First-principles data

| Crystal | Symmetry | System | Functional | Calculated band gap [eV] |
|---|---|---|---|---|
| tetragonal ZnAlBO4 | I-4, No. 82 | -0.8% biaxial strain in the (001) plane | HSE06 | 6.10 |
| TaBiV2O10 | Amm2 | - | DD-PBE0+SOC | 2.72 |
| monoclinic Ba2SrPbSe4 | P2/m, No. 10 | +1.5% biaxial strain in the (001) plane | MS2 | 2.36 |
| orthorhombic Mg3CdO4 | Cmmm, No. 65 | at 10 GPa | r2SCAN | 3.34 |